crystal & symmetry & system & theory & remark & calculated band-gap energy [eV] & measured \\
\hline
SiC & P3m1 & +1% uniaxial strain along [0001] & PBE & - & 1.91 & unstrained SiC (2H, P63mc): band gap = 3.3 eV (indirect) \\
SnO$_{2}$ & #154 & - & PBEsol & doubtful & 1.70 & SnO2 (tetragonal, P42/mnm): band gap = 3.6 eV \\
hexagonal delafossite CuScO$_{2}$ & - & - & HSE06+D3(BJ)-ATM & - & 3.78 & CuScO2 (phase not stated): optical gap = 3.3 eV \\
MoSn$_{3}$Se$_{4}$Te$_{4}$ & #156 & - & HSEsol & - & 0.00 & - \\
trigonal NaK$_{3}$Se$_{2}$O$_{8}$ & - & - & HSE06@PBE & - & 5.98 & - \\
PbCdCs$_{2}$Br$_{6}$ & #123 & - & HSE06@PBE & - & 1.43 & - \\
ScBN$_{2}$ & #160 & - & GW (G0W0 from PBE) & - & 3.55 & - \\
FeCr2S4 & Fd-3m & - & HSE06 & doubtful: the run may have ended in a false, metastable or unconverged electronic or spin state & 0.00 & - \\
ordered Cd$_{0.5}$Zn$_{0.5}$O & #160 & applied [11-20]–[0001] shear of +2.25% & PBE & doubtful: so small a gap may close between the k-points & 0.03 & - \\
CdHfO3 & Cm & - & HSE06@PBE & - & 3.72 & - \\
NaI & #225 & (111) in-plane biaxial strain of +1%, no out-of-plane cell relaxation & TPSS & - & 3.83 & unstrained NaI (Fm-3m): band gap = 5.9 eV \\
Ga4P3As & P-4m2 & on the lattice of In4P3As & HSE06 & - & 0.18 & GaP0.75As0.25 (alloy, F-43m): band gap = 2.12 eV (300 K, indirect, single-crystal epitaxial film, optical measurement) \\
Ga2PAs & P-4m2 & +1% biaxial strain in the (100) plane, other dimensions held & GW (G0W0 from PBE) & - & 1.68 & unstrained GaP0.5As0.5 (alloy, F-43m): band gap = 2.05 eV \\
Cd4P6ICl & C2 & -0.8% biaxial strain in the (010) plane & GLLB-SC & - & 1.99 & - \\
GaAuCl$_{4}$ & #12 & at 2 GPa & revPBE+D3(BJ) & - & 2.12 & - \\
AlLuLa$_{2}$O$_{6}$ & #12 & - & r2SCAN+rVV10 & - & 4.22 & - \\
LiBS$_{2}$ & #122 & - & RPBE & - & 2.73 & - \\
tetragonal BaO$_{2}$ & - & +2% (110) biaxial strain & PBE & - & 2.36 & - \\
Sn$_{2}$Ag$_{5}$Hf & #25 & -1% (100) biaxial strain & PBEsol & - & 0.00 & - \\
Co$_{2}$NiSiGe & #156 & applied [11-20]–[0001] shear of +2.25% & PBEsol & - & 0.00 & - \\
SnZrS$_{4}$ & #156 & applied [1-100]–[0001] shear of +4.5% & HSE06@PBE & - & 1.81 & - \\
lanarkite (Pb$_{2}$SO$_{5}$) & - & - & HSE06@PBE & - & 4.29 & - \\
2H-AlP & - & - & HSEsol & - & 2.60 & AlP (F-43m): band gap = 2.45 eV (300 K, indirect) \\
YSc2N3 & P4/mmm & - & BLYP & doubtful: the gap is so narrow that the bands may be crossed or inverted & 0.13 & - \\